Calculated properties

crystal  case  functional  remark  initial-state chemical shift of the O 1s binding energy from its mean in the defect-free film [eV]  O 1s binding energy shift in the initial-state approximation, relative to the same atom without the defect [eV]
a-InGaZnO4 at a low density of 5.24 g/cm³  O atom (bonded to 2 In and 1 Zn; 3.52 Å from the defect) at an O vacancy holding two H (charge +2; as one H on metal and a hydroxyl; the missing O was bonded to 2 Ga and 1 Zn; nearest metals Ga at 1.9 Å, Ga at 1.9 Å, Zn at 2.6 Å, In at 3.6 Å and Ga at 3.8 Å)  r²SCAN  not checked against measurements; a learned potential made the glass; without the cell's charged background, about 0.2 eV higher per unit of positive charge; with the core hole its sign may differ  -0.06  0.56